DFT results

ordered Ge0.5Si0.5O2 (space group Cmmm), (100) face, 12.3 Å thick film by PBE+D3(BJ) → CBM depth below vacuum 5.45 eV